First-principles data

HSE06 on r2SCAN geometries gives Zn2SnO4 (P4122) with Mo at 1.5×10²¹ cm⁻³ on 6.25% of Zn sites (periodic array of neutral dopants, site beside 6 O, at the undoped r2SCAN lattice, no spin-orbit coupling) (remark: not checked against measurements) an EF − EC (undoped host with the same number of electrons in jellium) of 1.439 eV.

HSE06 on r2SCAN geometries predicts that InN (space group P63mc) doped with 2.0×10²¹ cm⁻³ Si (6.25% of the In sublattice) (periodic array of neutral dopants, at the undoped r2SCAN lattice, no spin-orbit coupling) (remark: not checked against measurements) has a Fermi energy measured from the bottom of the conduction band for rigid filling of the undoped host bands with as many electrons of 2.099 eV and an electronic density of states at EF from the undoped band structure, rigidly filled with the same number of conduction electrons of 2.7e+21 per eV per cm³.

LAK on r2SCAN geometries predicts that cubic SrTiO3 (Pm-3m) doped with Ce on 6.25% of the Sr sites (1.0×10²¹ cm⁻³) (periodic array of neutral dopants, at the undoped r2SCAN lattice, no spin-orbit coupling) (remark: not checked against measurements; forms that distort the whole host were lower) has a Fermi level position above the CBM of 0.151 eV.

HSE06 on r2SCAN geometries predicts that ZnTe (space group F-43m) doped with I to 1.1×10²¹ cm⁻³ (6.25% substitution of Te) (periodic array of neutral dopants, at the undoped r2SCAN+rVV10 lattice, no spin-orbit coupling) (remark: not checked against measurements; the sampled k-points may miss some valleys) has an EF − EC (undoped host with the same number of electrons in jellium) of 0.724 eV.

r2SCAN meta-GGA gives orthorhombic Pmc2₁ MgZnO2 with Si at 1.3×10²¹ cm⁻³ on 6.25% of Zn sites (ordered alloy, periodic array of neutral dopants, at the undoped r2SCAN lattice, no spin-orbit coupling) (remark: not checked against measurements) a Fermi energy measured from the bottom of the conduction band for rigid filling of the undoped host bands with as many electrons of 1.563 eV and an electronic density of states at EF from the undoped band structure, rigidly filled with the same number of conduction electrons of 3.4e+21 per eV per cm³.

HSE06 on r2SCAN geometries gives 2H-CdS (P6₃mc) doped with In at 6.25% of the Cd sites (1.2×10²¹ In per cm³) (periodic array of neutral dopants, at the undoped r2SCAN+rVV10 lattice, no spin-orbit coupling) (remark: not checked against measurements) a Fermi energy measured from the bottom of the conduction band for rigid filling of the undoped host bands with as many electrons of 1.377 eV and an electronic density of states at EF from the undoped band structure, rigidly filled with the same number of conduction electrons of 2.2e+21 per eV per cm³.

TASK on r2SCAN geometries predicts that ZnO (space group P6_3mc) doped with 5.9×10²⁰ cm⁻³ of Ta replacing 1.39% of the Zn atoms (periodic array of neutral dopants, at the undoped r2SCAN lattice, site symmetry 3m, no spin-orbit coupling) (remark: not checked against measurements; another form is close in energy, and other methods may prefer it) has an EF − EC (undoped host with the same number of electrons in jellium) of 0.793 eV.

r2SCAN meta-GGA predicts that orthorhombic Pmc2₁ MgZnO2 with H at 1.3×10²¹ cm⁻³ on 3.12% of O sites (ordered alloy, periodic array of neutral dopants, site beside 2 Mg and 2 Zn, at the undoped r2SCAN lattice, site symmetry m, no spin-orbit coupling) (remark: not checked against measurements; another form is close in energy, and other methods may prefer it) has an EF − EC (undoped host with the same number of electrons in jellium) of 1.101 eV.